Calculated properties

RPBE//rev-vdW-DF2 predicts that the reaction Ru(acac)2(CO)2* + O* → Ru(acac)(CO)2* + CH3C(O)2CHC(CH3)O* on Ru(10-15) (acac: acetylacetonate) (remark: this method puts whole depositions too far uphill) has a reaction energy for separately adsorbed reactants and products of -1.50 eV. optB88-vdW//rev-vdW-DF2 predicts that the elementary step C2H4* → 2CH2* on the Mo(110) surface (remark: not checked against measurements) has a reaction energy for separately adsorbed reactants and products of -0.05 eV.